Calculated properties

Ba1 In4 O8 Sr1 [Pm, #6], pressure: 8 GPa by DFT (r2SCAN) → electron band mass 0.33 m_e
Ag1 Pd5 [C2/m, #12], (001)-plane biaxial strain: +1% by EAM (force field) → strain energy Es 2.282 meV/atom, average in-plane normal stress (+ tensile, − compressive) 2.354 GPa
C20H16Br2 [P-1], +1.5% biaxial strain in the (001) plane by HSE06+D3 (remark: doubtful) → direction-averaged hole mass mh (harmonic mean) 5.974 m_e
Ba4 Na1 O12 Ta3 [Im-3m, #229], [110]–[001] shear strain: +3% by r²SCAN+rVV10 (remark: doubtful: the result may have an error that comes from the set-up or the analysis) → electron band mass 0.81 m_e
Al3 As3 In1 N1 [P3m1, #156] by DFT (r2SCAN) → enthalpy of formation -0.3 eV/atom
CsKInBi [R3m], at 2 GPa by BLYP → calculated direct gap Eg,dir 0.816 eV
Ni5 Zn1 [R32, #155] by PET-OMat-S (machine-learned potential) (remark: without LO-TO splitting) → ω_max(Γ) 282 cm^-1
Ag4 Co1 Cu3 [Pm, #6] by PET-OMat-S (machine-learned potential) → Hill shear modulus 29.94 GPa, Young's modulus E in the Hill approximation 82.30 GPa, Hill-averaged Poisson ratio 0.374, isotropic aggregate VP 3.949 km/s, aggregate shear-wave velocity VS 1.771 km/s, Debye characteristic temperature from elastic data 242.2 K